{"formula": "a bilayer of GaSe-type Ga2SSe (S-Ga-Ga-Se from the bottom) on ZrS2 in AbC BccB stacking", "case": "sites lettered from the bottom, anions in capitals, strained to a common lattice", "xc": "optB86b-vdW", "remark": "not checked against measurements", "computed band gap Eg [eV]": 0.81}
{"formula": "(Li, V) co-doped layered hexagonal AlN with 8.33% Li and 8.33% V on the cation sites, layers held flat", "case": "zero external stress, random alloy modelled by one Al₄₀Li₄V₄N₄₈ SQS", "xc": "GGA-PBEsol", "remark": "the same calculation in HSE06 missed its lab check", "computed band gap Eg (counting any defect levels) [eV]": 0.13}
{"formula": "wz-AlN:Mg,Ta with 25% Mg and 12.5% Ta as percentages of all cation sites", "case": "(0001) film, -3% biaxial strain, one Al₃₀Mg₁₂Ta₆N₄₈ SQS, lowest-barrier unconstrained switching path found, 48 f.u.", "xc": "HSE06 on r2SCAN+rVV10 geometries", "computed band gap Eg (at the transition state) [eV]": 2.16}
{"formula": "Al/Ta co-substituted Pca2₁ ZrO₂ (Al on 6.25% of cation sites, Ta on 6.25% of cation sites)", "case": "film constrained in plane to the (001) net of the polar phase, biaxially strained by +2%, own lowest-energy orientation, alloy modeled by one Zr₂₈Al₂Ta₂O₆₄ SQS", "xc": "HSE06 on r2SCAN+rVV10 geometries", "remark": "not checked against measurements", "computed band gap Eg (counting any defect levels) [eV]": 5.34}
{"formula": "Sr-doped polar orthorhombic Hf₀.₂₅Zr₀.₇₅O₂ (Pca2₁) with Sr on 3.12% of cation sites and charge-compensating vacancies on 1.56% of O sites", "case": "mechanically free, single SQS configuration Zr₂₄Hf₇SrO₆₃, uniform polarization flip, spacer layers turn polar and polar layers turn into spacers", "xc": "HSE06 on r2SCAN+rVV10 geometries", "computed band gap Eg (at the transition state) [eV]": 5.31}
{"formula": "(Mg, Hf) co-doped layered hexagonal AlN with 8.33% Mg and 8.33% Hf on the cation sites, layers held flat", "case": "in-plane cell vectors of the wurtzite phase's (0001) plane scaled by +1% biaxial strain, one special quasi-random Al₄₀Mg₄Hf₄N₄₈ cell", "xc": "GGA-PBEsol", "remark": "the same calculation in HSE06 missed its lab check", "computed band gap Eg (counting any defect levels) [eV]": 1.91}
{"formula": "perovskite BaZrO3 with 2 Sn for Zr in 8 formula units", "case": "one quasi-random cell, stress-free, space group P4/mmm", "xc": "HSE06 on r2SCAN+rVV10 geometries", "remark": "not checked against measurements; its symmetry isn't settled", "computed band gap Eg [eV]": 4.91}
{"formula": "calcium-doped wurtzite ZnO (25% of cation sites)", "case": "(0001) film, -2% biaxial strain, one Zn₃₆Ca₁₂O₄₈ SQS, lowest-barrier unconstrained switching path found, 48 f.u.", "xc": "HSE06 on r2SCAN+rVV10 geometries", "computed band gap Eg (at the transition state) [eV]": 3.13}
{"formula": "TiO₂ (anatase, 16 f.u.) with La on 1 of the Ti sites and Cl on 1 of the O sites", "case": "energetically preferred among sampled configurations, mechanically free, P1 structure", "xc": "r2SCAN+rVV10", "remark": "not checked against measurements", "computed band gap Eg [eV]": 2.61}
{"formula": "orthorhombic Pca2_1 Hf₀.₅Zr₀.₅O₂ doped with Si on 3.12% of the cation sites, with uncompensated vacancies on 3.12% of the O sites", "case": "zero external stress, random alloy modelled by one Zr₁₆Hf₁₅SiO₆₂ SQS", "xc": "HSE06 on r2SCAN+rVV10 geometries", "remark": "not checked against measurements", "computed band gap Eg (counting any defect levels) [eV]": 2.15}
{"formula": "tetragonal (P42/nmc) Hf0.25Zr0.75O2 with Ga on 12.5% of the cation sites and compensating vacancies on 3.12% of the O sites", "case": "stress-free, one quasi-random Zr21Hf7Ga4O62 cell", "xc": "HSE", "remark": "not checked against measurements; the tetragonal cell is distorted, and is tetragonal only on average", "computed band gap Eg (counting any defect levels) [eV]": 5.44}
{"formula": "polar orthorhombic (Pca21) HfO2 with La on 6.25% of the cation sites and Nb on 6.25% of the cation sites", "case": "(001) film at -2% biaxial strain, one quasi-random Hf28La2Nb2O64 cell", "xc": "HSE06 on r2SCAN+rVV10 geometries", "remark": "not checked against measurements", "computed band gap Eg (counting any defect levels) [eV]": 4.61}